First-principles data

Formula & Symmetry & Case & Theory & Calculated band gap [eV] \\
\hline
Sr4TiCoO8 & Cmmm & at 12 GPa & PBEsol & 0.00 \\
CrRu3 & Pmmn & - & HISS & 0.00 \\
Zr6CN5 & C2/m & +2% uniaxial strain along [010] & r²SCAN & 0.00 \\
orthorhombic Ga$_3$Ti$_2$Zn & Cmmm & -0.5% [100] uniaxial strain & HISS & 0.00 \\